Calculations on the model's 8 Si atoms bonded to three O and one Si in the Si in a stack of SiO2/Si(001) (model 2) with PBEsol on HSE06 geometries (remark: atoms' shifts narrowly missed their lab check; one small model of the interface; the frozen core made Si's shifts 12% too large in test molecules) yield a mean initial-state Si 2p binding-energy shift (relative to the mean line inside the Si) of 1.20 eV, a lowest initial-state Si 2p binding-energy shift (relative to the mean line inside the Si) of 1.00 eV and a highest initial-state Si 2p binding-energy shift (relative to the mean line inside the Si) of 1.61 eV. With r²SCAN+rVV10, we obtain for Pca2₁ ZrO2 with 6.25% Gd on cation sites and 3.12% F on anion sites (zero stress, single Zr30Gd2O62F2 SQS, single domain, axis 1 ∥ long axis, axis 3 ∥ P (fluorite reference)) a clamped-ion piezoelectric constant e33 of 0.62 C/m², an internal-strain part of the piezoelectric constant e33 of -2.20 C/m² and a clamped-ion elastic constant C33 of 416 GPa. Calculations on In/Ta co-substituted Hf0.5Zr0.5O2 (monoclinic, P21/c) with cation fractions of 6.25% and 6.25%, respectively (σ = 0, single SQS configuration, Hf14Zr14In2Ta2O64) with DFT-PBEsol (remark: not checked against measurements) yield a shortest edge of the pseudocubic cell of 5.109 Å, a middle edge of the pseudocubic cell of 5.189 Å and a longest edge of the pseudocubic cell of 5.281 Å. Calculations on the etch step (*Si)(*SiH)SiF2 + HF(g) + NH3(g) → (*SiH)SiF3 + *SiH + NH3(g) (HF breaking the Si-Si back bond, with NH3 as the proton's relay; once the site has reacted with 1 HF) on Si(110), with one H on each top Si atom (1.25 nm² cell) with transition-state theory on HSE06-D3(BJ)//r²SCAN+rVV10 (remark: r2SCAN+rVV10 missed its lab check on barriers) yield a log10 of the rate constant of crossing the barrier in s⁻¹ (from an intermediate, 25 °C) of 10.3, a log10 of the rate constant of crossing the barrier in s⁻¹ (from an intermediate, 250 °C) of 11.3 and a log10 of the rate constant of crossing the barrier in s⁻¹ (from an intermediate, 600 °C) of 11.8.